Calculated properties

DFT (PBEsol) predicts that ordered AlCuSTe0.5Se0.5 (Cm) has a formation energy of -0.51 eV/atom.
r2SCAN+SOC predicts that V2TaCrNb2C6 (C2) (remark: not the ground state) has a density of states within about 0.4 eV of the Fermi level of 0.423 states/eV per atom, a largest spin moment on one atom of 2.304 μB and a largest orbital moment on one atom, in size of 0.003 μB.